Calculated properties

| compound | space group | system | theory | band gap in PBE [eV] | measured |
|---|---|---|---|---|---|
| Hg2I6Ti | P-1, #2 | compare: mixture | GGA-PBE | 0.85 | - |
| F4K2Zn | Fd-3m, #227 | compare: structure | GGA-PBE | 4.92 | - |
| CsTaTe3 | P63/mmc, #194 | compare: unasked | GGA-PBE | 0.00 | - |
| alpha-quartz GeO2 | P3121 | compare: structure | GGA-PBE | 3.22 | band gap 6.6 eV (hexagonal, quartz type) |
| CaHfO6Sr3 | R-3c, #167 | compare: mixture | GGA-PBE | 3.91 | - |
| Fe4Li2S7 | P1, #1 | compare: mixture | GGA-PBE | 0.35 | - |
| AlNZr2 MAX phase | - | compare: mixture | GGA-PBE | 0.00 | - |
| KAl(SO4)2 | P-3m1 | compare: structure | GGA-PBE | 5.46 | - |
| CaIr4Zn2Ge2 | I4/mmm | compare: mixture | GGA-PBE | 0.00 | - |
| NiSiTi | P-62m, #189 | compare: structure | GGA-PBE | 0.00 | - |
| Ni16Si6Ti7 | Fm-3m, #225 | compare: mixture | GGA-PBE | 0.00 | - |
| demicheleite-(Cl) (BiClS) | - | compare: mixture | GGA-PBE | 1.86 | band gap 1.89 eV (SbSI type) |
| AlB2-type B2Ta | - | compare: elements | GGA-PBE | 0.00 | band gap 0 eV (metallic, no gap) |
| As3CsF10 | Cm, #8 | compare: mixture | GGA-PBE | 4.46 | - |
| KCaO6(O2) | I-4c2 | compare: mixture | GGA-PBE | 0.70 | - |
| Cd2S4Sn | Imma, #74 | compare: mixture | GGA-PBE | 0.12 | - |